First-principles data

With r2SCAN+rVV10, we obtain for NaSrAs [No. 189] (300 K) a lattice thermal conductivity along the a axis within a single 100 nm grain of 1.9 W/m-K, a lattice thermal conductivity κ$_{L}$ of an individual 100 nm crystallite along the b axis of 1.9 W/m-K and a lattice contribution to the thermal conductivity along c within one grain of size 100 nm of 2.6 W/m-K.

With r2SCAN meta-GGA, we obtain for AgGa$_{5}$Se$_{4}$S$_{4}$ [No. 111] (600 K) a lattice thermal conductivity along the a axis within a single 100 nm grain of 1.4 W/m-K, a lattice thermal conductivity κ$_{L}$ of an individual 100 nm crystallite along the b axis of 1.4 W/m-K and a lattice contribution to the thermal conductivity along c within one grain of size 100 nm of 0.37 W/m-K.

With r2SCAN meta-GGA, we obtain for CuGaF$_{6}$ [No. 148] (600 K) a lattice thermal conductivity along the a axis within a single 100 nm grain of 4.5 W/m-K, a lattice thermal conductivity κ$_{L}$ of an individual 100 nm crystallite along the b axis of 4.5 W/m-K and a lattice contribution to the thermal conductivity along c within one grain of size 100 nm of 6.4 W/m-K.

With r2SCAN meta-GGA, we obtain for LaYO2Te [I4mm] (at 600 K) a lattice thermal conductivity along the a axis within a single 100 nm grain of 2.9 W/m-K, a lattice thermal conductivity κ$_{L}$ of an individual 100 nm crystallite along the b axis of 2.9 W/m-K and a lattice contribution to the thermal conductivity along c within one grain of size 100 nm of 0.91 W/m-K.

With r2SCAN+rVV10, we obtain for CaMg$_{2}$SbAs [No. 156] (600 K) a lattice thermal conductivity along the a axis within a single 100 nm grain of 1.8 W/m-K, a lattice thermal conductivity κ$_{L}$ of an individual 100 nm crystallite along the b axis of 1.8 W/m-K and a lattice contribution to the thermal conductivity along c within one grain of size 100 nm of 1.4 W/m-K.

With r2SCAN meta-GGA, we obtain for Sr7Sn(BO3)6 [R-3] (at 300 K) a lattice thermal conductivity along the a axis within a single 100 nm grain of 1.0 W/m-K, a lattice thermal conductivity κ$_{L}$ of an individual 100 nm crystallite along the b axis of 1.0 W/m-K and a lattice contribution to the thermal conductivity along c within one grain of size 100 nm of 1.2 W/m-K.

With r2SCAN meta-GGA, we obtain for AlN [No. 136] (600 K) a lattice thermal conductivity along the a axis within a single 100 nm grain of 39 W/m-K, a lattice thermal conductivity κ$_{L}$ of an individual 100 nm crystallite along the b axis of 39 W/m-K and a lattice contribution to the thermal conductivity along c within one grain of size 100 nm of 62 W/m-K.

Calculations on Ba$_{3}$Mn$_{2}$ZrO$_{9}$ [No. 194] (600 K) with r2SCAN+U yield a lattice thermal conductivity along the a axis within a single 100 nm grain of 2.4 W/m-K, a lattice thermal conductivity κ$_{L}$ of an individual 100 nm crystallite along the b axis of 2.4 W/m-K and a lattice contribution to the thermal conductivity along c within one grain of size 100 nm of 2.7 W/m-K.